{"compound": "ordered W1.5Mo0.5CuAl5", "space_group": "P4/mmm", "method": "hybrid DFT (HSE06)", "remark": "doubtful: it includes the strain energy of another functional's geometry", "formation energy [eV per atom]": -0.22}
{"compound": "CoNiGeSi3", "space_group": "R3m", "method": "hybrid DFT (HSE06)", "formation energy [eV per atom]": -0.30}
{"compound": "CdGeO3 (cadmium metagermanate)", "space_group": "R-3c", "method": "TM", "remark": "doubtful: it includes the strain energy of another functional's geometry", "formation energy [eV per atom]": -1.53}
{"compound": "Nb2Co2SiGe", "space_group": "P-4m2", "method": "MACE-MPA-0 (machine-learned potential)", "formation energy [eV per atom]": -0.46}
{"compound": "V2CrMn", "space_group": "Fm-3m", "method": "MACE-MPA-0 (machine-learned potential)", "formation energy [eV per atom]": -0.20}
{"compound": "FeP2S4", "space_group": "C2/m", "method": "RPA@PBEsol", "remark": "doubtful: it includes the strain energy of another functional's geometry", "formation energy [eV per atom]": -0.06}
{"compound": "Mn3In2Si", "space_group": "Cmmm", "method": "DFT-LDA", "remark": "doubtful: it includes the strain energy of another functional's geometry", "formation energy [eV per atom]": 0.24}
{"compound": "PbSbAsO6", "space_group": "P312", "method": "DFT (PBEsol)", "formation energy [eV per atom]": -1.44}
{"compound": "IrRuRh4Ni2Al8", "space_group": "Imm2", "method": "optB86b-vdW", "remark": "doubtful: it includes the strain energy of another functional's geometry", "formation energy [eV per atom]": -0.89}
{"compound": "V4N", "space_group": "Pm-3m", "method": "MS-PBEl", "formation energy [eV per atom]": -0.45}
{"compound": "Rh2PbAs", "space_group": "Pmc21", "method": "hybrid DFT (HSE06)", "formation energy [eV per atom]": -0.47}
{"compound": "Nd2MnIr4As3", "space_group": "P-4m2", "method": "DFT (PBEsol)", "formation energy [eV per atom]": -0.65}
{"compound": "CaLa3Se4", "space_group": "Cmmm", "method": "DFT (PBEsol)", "formation energy [eV per atom]": -2.01}
{"compound": "HAlSeO5", "space_group": "C2/c", "method": "PBEsol+D3(BJ)", "remark": "doubtful: it includes the strain energy of another functional's geometry", "formation energy [eV per atom]": -1.38}
{"compound": "PtIr5Al6", "space_group": "Cmmm", "method": "DFT (r2SCAN)", "formation energy [eV per atom]": -1.04}
{"compound": "K2ReF6 (potassium hexafluororhenate(IV))", "space_group": "P-3m1", "method": "DFT (PBEsol)", "formation energy [eV per atom]": -2.47}
{"compound": "Mg2NiGaO6", "space_group": "R3", "method": "optB86b-vdW", "remark": "doubtful: it includes the strain energy of another functional's geometry", "formation energy [eV per atom]": -1.85}
{"compound": "TiPt7", "space_group": "Fm-3m", "method": "optB86b-vdW", "remark": "doubtful: it includes the strain energy of another functional's geometry", "formation energy [eV per atom]": -0.42}
{"compound": "CsKCuBrCl6", "space_group": "P4/nmm", "method": "DFT (PBEsol)", "formation energy [eV per atom]": -1.06}
{"compound": "PbHg5Se6", "space_group": "C2/m", "method": "DFT (r2SCAN)", "formation energy [eV per atom]": -0.21}
{"compound": "Ti2NbWC3", "space_group": "Cm", "method": "TM", "remark": "doubtful: it includes the strain energy of another functional's geometry", "formation energy [eV per atom]": -0.71}
{"compound": "Ti3Mo5", "space_group": "Cmmm", "method": "OFR2", "remark": "doubtful: it includes the strain energy of another functional's geometry", "formation energy [eV per atom]": -0.07}
{"compound": "Tl3GaAlSb5", "space_group": "Imm2", "method": "OFR2", "remark": "doubtful: it includes the strain energy of another functional's geometry", "formation energy [eV per atom]": 0.02}
{"compound": "Rb3AgNa2Li2Te4", "space_group": "Fmm2", "method": "SCAN", "remark": "doubtful: it includes the strain energy of another functional's geometry", "formation energy [eV per atom]": -0.94}
{"compound": "NbAg8", "space_group": "I4/mmm", "method": "SevenNet-0 (machine-learned potential)", "formation energy [eV per atom]": 0.13}
{"compound": "LaCoAl2", "space_group": "Cmcm", "method": "DFT (PBE)", "formation energy [eV per atom]": -0.36}
{"compound": "Zr2Sc4FeAs2", "space_group": "Amm2", "method": "DFT (PBEsol)", "formation energy [eV per atom]": -0.73}
{"compound": "HfPdNiAl", "space_group": "P-3m1", "method": "rSCAN", "formation energy [eV per atom]": -0.75}
{"compound": "Ni2In", "space_group": "Cmcm", "method": "PET-OMat-S (machine-learned potential)", "formation energy [eV per atom]": -0.04}
{"compound": "ordered CsSrP0.5As0.5", "space_group": "P4mm", "method": "rMS-RPBEl", "formation energy [eV per atom]": -0.77}
{"compound": "Ta2NbN3", "space_group": "P-6", "method": "LAK", "remark": "doubtful: it includes the strain energy of another functional's geometry", "formation energy [eV per atom]": -1.29}
{"compound": "Ba2AuCuAs2", "space_group": "P-6m2", "method": "PET-OMat-S (machine-learned potential)", "formation energy [eV per atom]": -0.82}